Computed values

Task: estimate the harmonic transition-state theory on r2SCAN+rVV10//rev-vdW-DF2 result for the reaction SiN(CH3)2* + H* → HN(CH3)2* + Si* on Co/Si-terminated CoSi(100) (remark: the same calculation in rev-vdW-DF2 missed its lab check on barriers; the saddle is only one stage's, and another may be higher; DFT didn't follow the whole path; the slab's lower magnetic state isn't used).
Answer: log10 of the forward rate constant in s⁻¹ (200 °C, per site at unit coverages) 5.2, log10 of the forward rate constant in s⁻¹ (300 °C, per site at unit coverages) 6.7, log10 of the forward rate constant in s⁻¹ (400 °C, per site at unit coverages) 7.8 and log10 of the backward rate constant in s⁻¹ (300 °C, per site at unit coverages) 4.0